{"compound": "missing sulfur atom with 2 added hydrogen atoms near the monolayer-WS₂/amorphous-HfO₂ interface", "system": "at a depth of 1.5 Å in single-layer WS₂ from interface 1", "method": "r2SCAN+rVV10", "remark": "one site in one model; the passivant doesn't stay bonded at the defect; its depth differs with its charge; the same calculation in HSE06 missed its lab check", "trap energy above the valence band of 1L WS₂, +2/+1 transition [eV]": 1.13, "trap energy above the valence band of 1L WS₂, +1/0 transition [eV]": 1.29}